First-principles data

When PtCoCuAl2 in Cm is calculated with r²SCAN+rVV10, the electronic density of states near the Fermi level (within about 0.4 eV) is 0.641 states/eV per atom.
When Al$_5$P$_2$As$_2$Bi in R3m, No. 160 (-0.5% isotropic strain within the (0001) plane) is calculated with r2SCAN, the lowest optical phonon frequency at Γ (imaginary shown as negative) is 38.02 cm-1.
We ran PBEsol on ordered Mg$_{0.25}$Hg$_{0.25}$Zn$_{0.5}$Se in P$\bar{4}$m2, No. 115 (remark: without LO-TO splitting) and found that its highest optical phonon frequency at Γ is 314 cm-1.
We ran PET-OMAD-S (machine-learned potential) on BaIrZn$_3$ in I4mm, No. 107 (remark: doubtful: it relaxed to a cell whose proportions differ from the given one's by over 8%) and found that its C44 is 30.15 GPa, its ν$_{VRH}$ is 0.328, its longitudinal sound velocity v$_l$ (polycrystalline) is 3.281 km/s, its polycrystalline transverse sound velocity is 1.660 km/s and its θ$_D$ from the mean sound velocity is 202.7 K.
When chalcopyrite LiInS$_2$ is calculated with r2SCAN, the orientationally averaged effective hole mass (harmonic average) is 0.704 m0.
We ran r²SCAN+rVV10 on CaPbSO$_6$ in P312, No. 149 (remark: doubtful) and found that its orientationally averaged effective hole mass (harmonic average) is 4.521 m0.
When HfWN$_2$ in P$\bar{6}$m2, No. 187 is calculated with RPA@r²SCAN, the ΔH$_f$ is -0.72 eV atom⁻¹.
When Cu$_2$SbTe in P$\bar{6}$m2, No. 187 is calculated with r2SCAN, the ΔH$_f$ is 0.04 eV atom⁻¹.
We ran LDA on ordered K$_{0.5}$Na$_{0.5}$InBr$_2$ in P2/m, No. 10 and found that its volume per atom is 30.9 A^3/atom.
When FeGa in Pm$\bar{3}$m, No. 221 is calculated with HSE06 (remark: doubtful: the run may have ended in a false, metastable or unconverged electronic or spin state; without LO-TO splitting), the highest optical phonon frequency at Γ is 158 cm-1.
When hexagonal diamond Si (+0.75% isotropic strain within the (0001) plane) is calculated with SCC-DFTB (tight binding), the strain-induced change in total energy is 1.592 meV per atom and the ⟨σ$_∥$⟩ (tension positive) is 1.652 GPa.
When La$_3$LuLi$_4$O$_4$ in I4mm, No. 107 is calculated with optPBE-vdW, the volume per atom is 23.7 A^3/atom.